{"compound": "amorphous Si3N4 surface with 4.3 NH2 nm⁻² and 4.3 NH nm⁻²", "system": "Mo(CO)6 adsorbed on a full inhibitor layer of methanesulfonic acid (bound by MeSO3H + NH2* → CH3SO3* + NH3; 3.4 per nm²), less one molecule per cell,, 1.16 nm² of surface per supercell", "method": "r2SCAN+rVV10", "remark": "one patch of a glass that a learned potential made; the slab has a lower form", "shortest adsorbate–surface O–H distance (O of the adsorbate, H of the surface) [Å]": 2.28, "Mo height of the precursor above the pristine layer's top heavy atom [Å]": 1.4, "Bader net charge of the adsorbate [e]": -0.02}
{"compound": "amorphous SiO2 surface bearing 4.1 OH groups per nm²", "system": "RuO4 adsorbed on a full inhibitor layer of 2,2,6,6-tetramethyl-3,5-heptanedione (enol) (bound by Hthd + OH* → C11H19O2* + H2O; 1.4 per nm²), less one molecule per cell,, 1.45 nm² of surface per supercell", "method": "r2SCAN+rVV10", "remark": "one patch of a glass that a learned potential made; the slab has a lower form", "shortest adsorbate–surface O–H distance (O of the adsorbate, H of the surface) [Å]": 1.96, "Ru height of the precursor above the pristine layer's top heavy atom [Å]": -3.7, "Bader net charge of the adsorbate [e]": -0.03}
{"compound": "amorphous Al2O3 surface bearing 7.2 OH groups per nm²", "system": "MoO2Br2 adsorbed on a full inhibitor layer of (dimethylamino)trimethylsilane (bound by SiMe3(NMe2) + H* → SiC3H9* + C2H7N; 2.7 per nm²), less one molecule per cell,, 1.11 nm² of surface per supercell", "method": "r2SCAN+rVV10", "remark": "one patch of a glass that a learned potential made; the slab has a lower form", "shortest adsorbate–surface O–H distance (O of the adsorbate, H of the surface) [Å]": 1.71, "shortest adsorbate–surface Mo–O distance (Mo of the adsorbate, O of the surface) [Å]": 2.13, "Mo height of the precursor above the pristine layer's top heavy atom [Å]": -1.7, "Bader net charge of the adsorbate [e]": -0.15}